Calculated properties

DFT-r2SCAN run on Na2GeO3 (Cmc21), at 10 GPa finished: maximum distance from Ge to its first-shell neighbors = 1.815 Å, ΔV/V = -11.77 %
DFT-r2SCAN run on monoclinic PdNiGeSi (#6), at 6 GPa finished: maximum distance from Ge to its first-shell neighbors = 2.764 Å, ΔV/V = -3.476 %
DFT-PBE run on monoclinic Pt5Ni3Ge2Si6 (#6), +0.75% strain applied along the [100] axis finished: maximum distance from Ge to its first-shell neighbors = 2.873 Å, average strain perpendicular to the loading direction = -0.236 %
DFT-PBE run on monoclinic GeSi11 (#8), (001)-plane biaxial strain: +3.6% finished: maximum distance from Ge to its first-shell neighbors = 2.488 Å, ε_zz (z normal to the (001) plane) = -2.031 %
DFT-PBE run on Ta10Ge3Si3 (Fmm2), +2.4% uniaxial strain along [100] finished: maximum distance from Ge to its first-shell neighbors = 2.719 Å, average strain perpendicular to the loading direction = -0.649 %
DFT-PBE run on orthorhombic HfSi5C4Ge2 (#25), (100)-plane biaxial strain: -1.6% finished: maximum distance from Ge to its first-shell neighbors = 2.385 Å, ε_zz (z normal to the (100) plane) = 1.181 %
DFT-PBEsol run on monoclinic Sn5Ge (#8), (010)-plane biaxial strain: +2.4% finished: maximum distance from Ge to its first-shell neighbors = 2.746 Å, ε_zz (z normal to the (010) plane) = -2.315 %
DFT-PBEsol run on monoclinic NbReGe2Si2 (#8), (001)-plane biaxial strain: +1% finished: maximum distance from Ge to its first-shell neighbors = 2.717 Å, ε_zz (z normal to the (001) plane) = -0.577 %
DFT-r2SCAN run on orthorhombic Ca2Ge, (001)-plane biaxial strain: -1.5% finished: maximum distance from Ge to its first-shell neighbors = 3.540 Å, ε_zz (z normal to the (001) plane) = 1.058 %
DFT-PBE run on monoclinic Pt3NiGeSi3 (#6), at 8 GPa finished: maximum distance from Ge to its first-shell neighbors = 2.747 Å, ΔV/V = -4.301 %
DFT-PBEsol run on HfTiGe2Si2 (F222) finished: maximum distance from Ge to its first-shell neighbors = 2.915 Å
DFT-PBE run on monoclinic Pt3PdGeSi3 (#6), (100)-plane biaxial strain: -0.5% finished: maximum distance from Ge to its first-shell neighbors = 2.931 Å, ε_zz (z normal to the (100) plane) = 0.525 %
DFT-PBEsol run on orthorhombic MgGeO2 (#38), at 10 GPa finished: maximum distance from Ge to its first-shell neighbors = 2.129 Å, ΔV/V = -8.810 %
DFT-PBEsol run on ZrGe2SiO8 (Cmmm), -1.6% biaxial strain in the (001) plane finished: maximum distance from Ge to its first-shell neighbors = 1.939 Å, ε_zz (z normal to the (001) plane) = 1.047 %
DFT-PBEsol run on monoclinic Ge4S2SeTe (#8), +1.5% strain applied along the [001] axis finished: maximum distance from Ge to its first-shell neighbors = 3.072 Å, average strain perpendicular to the loading direction = -0.542 %
DFT-PBEsol run on SiGe (Cc), -2% biaxial strain in the (010) plane finished: maximum distance from Ge to its first-shell neighbors = 2.444 Å, ε_zz (z normal to the (010) plane) = 1.103 %